Calculated properties

| crystal | space group | case | functional | Sb Mössbauer shift δ (w.r.t. InSb) [mm/s] | Sb quadrupole coupling constant [mm/s] | V_zz at the Sb nucleus [×10²¹ V/m²] | asymmetry parameter of the electric field gradient at Sb |
|---|---|---|---|---|---|---|---|
| Y3SbS6 | Cmc21 | 121Sb Mössbauer spectrum | DFT (r2SCAN) | -7.12 | 3.72 | -8.48 | 0.22 |
| Ni4Y2SbAs3 | P-4m2 | 121Sb Mössbauer spectrum | DFT (r2SCAN) | 0.58 | 8.19 | -18.7 | 0.00 |
| AuY4CSb | Cmcm | 121Sb Mössbauer spectrum | DFT (r2SCAN) | 1.66 | 4.19 | -9.55 | 0.00 |
| CaBa3Sb2O9 | P-3m1 | 121Sb Mössbauer spectrum | DFT (r2SCAN) | 7.71 | -3.04 | 6.94 | 0.00 |